DFT results

cubic LiAg$_7$ (space group Fm$\bar{3}$m, #225) by GFN1-xTB (tight binding) -> lowest zone-center optical phonon frequency (negative if imaginary) 59.75 cm⁻¹